At the r2SCAN+rVV10 level, a P4mm BaTiO₃(001) slab between two RuO₂-terminated SrRuO₃(001) electrodes held at the same potential (17 cation planes thick, ending in BaO, cubic perovskite SrRuO3 strained to fit the film, abrupt single-domain model, with Ca in place of all the outermost cations at its top interface, polarized away from the top interface, at the interface that the polarization points toward) (remark: not checked against measurements) shows a density of atomic contacts across the interface between film-side Ba and electrode-side Ru of 25.4 per nm², a closest Ba(film)···Ru(electrode) contact of 3.42 angstrom, an average Ba(film)–Ru(electrode) contact distance of 3.42 angstrom, a density of atomic contacts across the interface between film-side Ba and electrode-side Sr of 6.4 per nm², a closest Ba(film)···Sr(electrode) contact of 3.93 angstrom and an average Ba(film)–Sr(electrode) contact distance of 3.93 angstrom.